At the SevenNet-0 (machine-learned potential) level, Sr2ZrRuO6 [I4/m] (remark: without LO-TO splitting) shows an ω_max(Γ) of 748 cm^-1.